With PBEsol, we obtain for the monoclinic Ag<sub>2</sub>SO<sub>3</sub>(001) surface (P2<sub>1</sub>/c) (4.7 Å thick film) an electron affinity of 3.59 eV.
With HSE06, we obtain for the (110) surface of Cu2SiS3 (Cmc21) (5.4 Å film) an electron affinity of 4.03 eV.
Calculations on the rhombohedral LaAgSeTe(11-20) surface (R-3m) (9.5 Å thick film) with HISS yield an electron affinity of 2.71 eV.
With r2SCAN+rVV10, we obtain for the (010) surface of PbO (P212121) (8.2 Å film) an electron affinity of 2.33 eV.
Calculations on a freestanding sheet of rhombohedral CoI<sub>3</sub> (R-3) (N = 3 layers) with rVV10 yield an electron affinity of 4.86 eV.
With r2SCAN+D3(BJ), we obtain for a freestanding sheet of monoclinic CdHgTe<sub>2</sub> (P2<sub>1</sub>/c) (N = 2 layers) an electron affinity of 4.48 eV.
Calculations on a freestanding sheet of rhombohedral BiAsSe<sub>3</sub> (R3m) (thickness 1 layer) with HSE06 yield an electron affinity of 4.85 eV.
Calculations on the rhombohedral Cd<sub>4</sub>ZnSe<sub>2</sub>Te<sub>3</sub>(11-20) surface (R3m) (6.6 Å thick film) with AM05 yield an electron affinity of 3.71 eV.
With PBEsol, we obtain for the tetragonal In<sub>4</sub>GaNAs<sub>4</sub>(100) surface (I-4) (18.2 Å thick film) an electron affinity of 4.44 eV.
Calculations on the orthorhombic CaAs<sub>2</sub>(010) surface (Pnma) (3.8 Å thick film) with mTASK yield an electron affinity of 3.69 eV.
With N12-SX, we obtain for a (110)-oriented film of SrCaSn (around 11 Å in thickness) an electron affinity of 2.40 eV.
With SCAN+rVV10, we obtain for a neutral Te vacancy (VTe) in a sheet of TeAsCl (36 atoms/cell) (remark: doubtful) an electron affinity of 4.97 eV.